Calculations on NaGaTe2 [No. 122] with HSE06 yield a calculated E<sub>g</sub>^dir of 2.31 eV and a calculated E<sub>g</sub>^SOC of 2.13 eV.